Simulation summary

Q: What does r²SCAN on HSE06 geometries give for the (Sn_{Si}–V_{Si}) defect complex in silicon (charge -1, spin 1/2, about C2h symmetry, nucleus: Si with 4 Si at 2.36 to 2.38 Å, 6.69 Å from the atom with the most spin, mean of 2 alike) (remark: sensitive to the k-mesh; the isotropic part lacks core polarization)?
A: The isotropic ²⁹Si hyperfine coupling a is 5.51 MHz and the axial ²⁹Si hyperfine coupling b (A∥ = a + 2b) is 0.62 MHz.